Computed values

crystal; space group; system; functional; result
monoclinic intermetallic Mg3In4Sn4; C2/m, No. 12; Mössbauer signal from 119Sn nuclei; r²SCAN; mean isomer shift δ with respect to CaSnO3 or SnO2 2.41 mm/s
orthorhombic lithium lanthanum nickel oxide (LiLa4NiO8); Cmmm, No. 65; -; r2SCAN+U; largest magnetic moment from the spin density integrated over an atomic sphere 0.89 μB
(C4H8N10)Cl2·2H2O; P-1; -; r2SCAN+rVV10; "valence-band hole effective mass at an angle of 7° to c 2.0 m₀; hole eff. mass (5° from bc-plane normal) 5.5 m₀; hole effective mass at 6° from the normal to the ac plane 14 m₀"
C13H13AgN4O3S; P-1; -; r2SCAN+rVV10; "C11 20.2 GPa; C12 14.5 GPa; C13 18.7 GPa; C22 26.2 GPa; C23 16.7 GPa; C33 30.6 GPa"
La12In3Bi; P4/mmm; -; r²SCAN; "magnetization 0.074 T; spin polarization at EF 6 %"
triclinic rubidium fluoride (Rb2F13); P-1, No. 2; -; r²SCAN; total magnetic moment per atom 0.07 μ_B/atom
Tl2VCl4; I4/mmm; -; r2SCAN+U+rVV10; "⟨q_Bader⟩(Tl) 0.78 e; ⟨q_Bader⟩(V) 1.45 e; ⟨q_Bader⟩(Cl) -0.75 e"
monoclinic C17H11N3O3; P2_1, No. 4; -; r2SCAN+rVV10; "NN H–O separation 1.00 Å; NN C–H separation 1.08 Å; NN C–O separation 1.21 Å; shortest N–N distance 1.26 Å; NN C–N separation 1.32 Å; shortest C–C distance 1.37 Å"
monoclinic Nd2(SO4)3; C2/c, No. 15; -; r²SCAN; "C11 139 GPa; C12 45.2 GPa; C13 15.9 GPa; C22 141 GPa; C23 42.2 GPa; C33 98.0 GPa"
orthorhombic magnesium mercury selenide (Mg3HgSe4); Pmn2_1, No. 31; -; HSE06; "calculated direct gap Eg^dir 2.57 eV; bandgap calculated with spin–orbit coupling (SOC) 2.45 eV; calculated direct band gap with SOC 2.45 eV"
SrLaB12; Fm-3m; -; r²SCAN; "principal EFG component Vzz at the Sr site 0.00 ×10²¹ V/m²; principal EFG component Vzz at the La site 0.00 ×10²¹ V/m²; principal EFG component Vzz at the B site -1.06 ×10²¹ V/m²; (Vxx − Vyy)/Vzz at the B site 0.10; B NQCC (absolute value) 1.04 MHz; highest B NQR frequency 0.520 MHz"
triclinic zinc molybdenum oxide (ZnMo2O4); P-1, No. 2; -; r2SCAN+U; "mh* (∥ a) 0.36 m₀; hole effective mass at 9° from the normal to the ab plane 11 m₀; effective mass of holes normal to the (010) plane 27 m₀"
TiRhPdAu; Pmmm; -; r²SCAN; "principal EFG component Vzz at the Pd site -6.38 ×10²¹ V/m²; (Vxx − Vyy)/Vzz at the Pd site 0.63; Pd NQCC (absolute value) 102 MHz; highest Pd NQR frequency 28.7 MHz"
triclinic K3Pu2O5F2; P-1, No. 2; -; r2SCAN+U; "average Bader volume of K 19.5 Å^3; average Bader volume of Pu 15.5 Å^3; average Bader volume of O 15.6 Å^3; average Bader volume of F 18.2 Å^3"
tetragonal intermetallic V5Mn4Co; P4/mmm, No. 123; -; r2SCAN + spin-orbit coupling; "orbital moment per Co atom (M ∥ c) 0.025 μB; cobalt orbital moment m_orb for S ∥ a 0.028 μB"
monoclinic lanthanum gold germanide (La3Au4Ge2); C2/m, No. 12; -; r²SCAN; DOS(EF) 0.24 per eV per atom
cubic intermetallic MgTiPdPt; F-43m, No. 216; -; r²SCAN; "Ti-3d N(EF) per eV per Ti atom 1.44; Pd-4d N(EF) per eV per Pd atom 0.34; Pt-5d N(EF) per eV per Pt atom 0.40"
Y6SiTe3Se2; C2/m; -; r2SCAN+rVV10; C46 22.4 GPa
tetragonal Pd7GeP2; I4/mmm, No. 139; -; r²SCAN; "Pd-4d N(EF) per eV per Pd atom 0.42; Ge-4s N(EF) per eV per Ge atom 0.11; Ge-4p N(EF) per eV per Ge atom 0.53; P-3p N(EF) per eV per P atom 0.58"
monoclinic thallium mercury uranium sulfide (Tl2HgUS4); P2/m, No. 10; -; r2SCAN+rVV10; cell volume per atom 29.4 Å³/atom
rhombohedral intermetallic Sc4Ir2Ga; R-3m, No. 166; -; r²SCAN; "C11 168 GPa; C12 108 GPa; C13 88.5 GPa; C33 175 GPa; C44 51.1 GPa; C14 4.8 GPa"
tetragonal intermetallic HfNbAl6; P4/mmm, No. 123; -; r²SCAN; interband ε2 averaged over 800–2500 nm 21
tetragonal intermetallic Sr2CaLa; P4mm, No. 99; -; r²SCAN; "plasma frequency ωp 1.80 eV; rms Fermi velocity ⟨v_F²⟩^(1/2) 2.80 ×10⁵ m/s; ρ0λ product 47.7 ×10⁻¹⁶ Ω m²; plasma frequency along the direction where it is lowest 0.50 eV; largest intraband plasma frequency 2.18 eV; resistivity–mean free path product along the best axis 32.9 ×10⁻¹⁶ Ω m²"
orthorhombic scandium chromium germanide (Sc2Cr4Ge5); Ibam, No. 72; -; r²SCAN; total magnetic moment per atom 0.00 μ_B/atom